DFT results

Within DFT (LDA), lithium iron cobalt oxide (Li$_2$FeCoO$_4$) (P2/m) (remark: doubtful: it includes the strain energy of another functional's geometry) is found to have a formation energy per atom of -1.8 eV atom⁻¹.

HgSnSTe (P4/mmm) was studied in DFT (PBEsol), where its formation energy per atom equals -0.2 eV atom⁻¹.

Within DFT (PBE), Li2AgP (P63/mmc) is found to have a formation energy per atom of -0.5 eV atom⁻¹.

Within vdW-DF2, ZnIn2HfO6 (P-6m2) (remark: doubtful: it includes the strain energy of another functional's geometry) is found to have a formation energy per atom of -2.1 eV atom⁻¹.

Within WC, titanium chromium carbide (TiCrC) (R3m) is found to have a formation energy per atom of -0.4 eV atom⁻¹.

Within DFT (PBEsol), ordered Ti$_{0.5}$Zr$_{0.5}$C (P6$_3$mc) is found to have a formation energy per atom of -0.4 eV atom⁻¹.

indium aluminum antimonide (In$_6$AlSb$_7$) (R3) was studied in DFT (r2SCAN) (remark: doubtful: it includes the strain energy of another functional's geometry), where its formation energy per atom equals -0.2 eV atom⁻¹.

ordered MgSe$_{0.75}$Te$_{0.25}$ (Cm) was studied in DFT (PBEsol), where its formation energy per atom equals -1.1 eV atom⁻¹.

GaInAs2 (P4/mmm) was studied in DFT (PBEsol), where its formation energy per atom equals 0.1 eV atom⁻¹.

potassium iron selenide (KFeSe$_2$) (C2/c) was studied in DFT (PBEsol), where its formation energy per atom equals -0.7 eV atom⁻¹.

ordered Ru$_2$Sb$_{0.5}$P$_{0.5}$ (P4mm) was studied in DFT (PBEsol), where its formation energy per atom equals 0.0 eV atom⁻¹.

Within DFT (LDA), GaAl$_2$PAs$_2$ (P3m1) is found to have a formation energy per atom of -0.5 eV atom⁻¹.

Ge$_2$Bi$_2$Se$_2$Te$_3$ (Cm) was studied in PET-OMat-S (machine-learned potential), where its formation energy per atom equals -0.2 eV atom⁻¹.

Within rev-vdW-DF2, tin platinum selenide (SnPt$_2$Se$_6$) (P-3m1) is found to have a formation energy per atom of -0.4 eV atom⁻¹.

Pb$_2$SiC (R3m) was studied in optB88-vdW (remark: doubtful: it includes the strain energy of another functional's geometry), where its formation energy per atom equals 0.8 eV atom⁻¹.

Within DFT (PBE), Re2CoSi (F-43m) is found to have a formation energy per atom of 0.1 eV atom⁻¹.

Within PBE+U, lanthanum titanium manganese oxide (La$_2$TiMnO$_7$) (Cmc2$_1$) is found to have a formation energy per atom of -3.3 eV atom⁻¹.

Within DFT (r2SCAN), CoCu2 (I4/mmm) (remark: doubtful: it includes the strain energy of another functional's geometry) is found to have a formation energy per atom of 0.1 eV atom⁻¹.

Within BLYP, MoSeTe (Imm2) (ordered Imm2 structure with 55% unlike-atom pairs) (remark: doubtful: it includes the strain energy of another functional's geometry) is found to have a formation energy per atom of -0.4 eV atom⁻¹.

Within rev-vdW-DF2, GeSiCSn (R3m) is found to have a formation energy per atom of 0.2 eV atom⁻¹.

Within PET-OMAD-S (machine-learned potential), intermetallic AgCuGa (I4mm) is found to have a formation energy per atom of 0.0 eV atom⁻¹.

Within LAK, cadmium mercury zinc selenide (CdHg$_2$Zn$_3$Se$_6$) (Cm) (remark: doubtful: it includes the strain energy of another functional's geometry) is found to have a formation energy per atom of -0.6 eV atom⁻¹.

Ga$_2$AlP$_2$As (P3m1) was studied in PET-MAD-S 1.6 (machine-learned potential), where its formation energy per atom equals -0.6 eV atom⁻¹.

Within DFT (PBE), intermetallic WCoPtNi (Pmmm) is found to have a formation energy per atom of 0.0 eV atom⁻¹.